Q: What does optB88-vdW give for Sc4Mn4PbSi3 in I4mm (spins alternating (101) planes)?
A: The electronic DOS in a window of about ±0.4 eV centered on the Fermi energy is 0.876 states/eV per atom and the maximum spin magnetic moment on a single atom is 0.856 Bohr magnetons.

Task: estimate the PBEsol result for Sr2CaMgCu4Sb4 in C2/m.
Answer: electronic DOS in a window of about ±0.4 eV centered on the Fermi energy 0.116 states/eV per atom

Q: What does r2SCAN give for Ni4AgPdSn8 in C2/m?
A: The electronic DOS in a window of about ±0.4 eV centered on the Fermi energy is 0.337 states/eV per atom.

Task: estimate the PBEsol result for TaWSi4 in P4/nmm.
Answer: electronic DOS in a window of about ±0.4 eV centered on the Fermi energy 0.212 states/eV per atom

Task: estimate the PBEsol result for Mg2Pt9Au in P4/mmm.
Answer: electronic DOS in a window of about ±0.4 eV centered on the Fermi energy 0.771 states/eV per atom, modulus of rigidity (Hill average) 75.90 GPa, Young's modulus (Voigt–Reuss–Hill average) 204.8 GPa, single-crystal elastic constant C11 295.1 GPa, single-crystal elastic constant C12 197.7 GPa and single-crystal elastic constant C13 188.9 GPa

Q: What does HSE06 give for Pb3Si13 in R3m (at 6 GPa)?
A: The electronic DOS in a window of about ±0.4 eV centered on the Fermi energy is 0.100 states/eV per atom.

Task: estimate the r2SCAN result for Ni2Cu7Sn3 in P3m1 (at 10 GPa).
Answer: electronic DOS in a window of about ±0.4 eV centered on the Fermi energy 0.287 states/eV per atom

Task: estimate the PBEsol result for Y6N5F in C2/m (-2% biaxial strain in the (001) plane).
Answer: electronic DOS in a window of about ±0.4 eV centered on the Fermi energy 0.196 states/eV per atom, total energy per atom referenced to zero strain 12.17 meV per atom and mean in-plane stress (negative in compression) -6.851 GPa